crystal  space group  case  functional  result
delafossite AgInO2  R-3m  Y substituting for In, 1 in 7  PET-OMat-S (machine-learned potential)  substitution energy -4.68 eV
CrB-type zirconium monosilicide  -  titanium incorporated on the zirconium sublattice, 1 in every 12 substituted  MACE-MPA-0 (machine-learned potential)  substitution energy 0.56 eV
Sn₂Ni₃  C2/m  aluminum incorporated on the tin sublattice (6-fold site), 1 in every 12 substituted  HSE06 hybrid DFT  density of states within about 0.4 eV of the Fermi level 0.392 states/eV per atom
AgP₂F₁₂  P1̄  -  HSE06+D3(BJ)  density of states within about 0.4 eV of the Fermi level 0.179 states/eV per atom